First-principles data

| Crystal | Space group | Case | Theory | Result | experiment |
|---|---|---|---|---|---|
| AlInAs2 (aluminum indium arsenide) | P3m1 | - | PBEsol | volume per atom 23.6 Å^3/atom | - |
| 2H-SiC | P63mc | initially wurtzite | HSE06@PBE | calculated E_g^dir 5.044 eV | SiC (3C, F-43m): smallest direct gap = 6.0 eV (298 K) |